Q: What does r2SCAN+rVV10 give for the etch step (*Si)2(*SiF)SnF + HF(g) → (*Si)2SnF2 + *SiHF (HF breaking the Sn-Si dimer bond; Sn in place of the reacting Si atom) on Si(100)(2×1) with two F atoms per dimer (one on each Si) (1.18 nm² cell) (remark: this method missed its lab check on barriers)?
A: The E(TS) − E(adsorbed reactants) is 1.15 eV, the transition-state energy minus the sum of the isolated reactant energies is 0.77 eV and the Ea,rev is 1.45 eV.

Task: estimate the DFT (PBEsol) result for Cl segregant at the Σ3 (111)[1-10] STGB in bcc Mo (one solute atom per 0.69 nm²) (remark: the same calculation in r2SCAN missed its lab check).
Answer: segregation energy at the most stable site, relative to a substitutional site in bulk Mo (negative = favorable segregation) -1.72 eV

Q: What does r2SCAN-D4//ωB97X-D3(BJ) give for the product complex of the gas-phase protolysis Cu(acac)2 + HCl → Cu(acac)Cl + Hacac (doublet; Hacac: acetylacetone (enol), acac: acetylacetonate) (remark: not checked against measurements)?
A: The enthalpy at 298 K with respect to the infinitely separated reactants is -35.3 kJ/mol.

Q: What does scalar-relativistic CCSD(T) give for the tin–thallium neutral-atom pair in isolation (lowest electronic state found, relative to the separate atoms) (remark: not checked against measurements)?
A: The interatomic potential energy U(r) at r = 0.9 Å is 547.6 eV, the interatomic potential energy U(r) at r = 1 Å is 350.4 eV and the interatomic potential energy U(r) at r = 1.1 Å is 226.0 eV.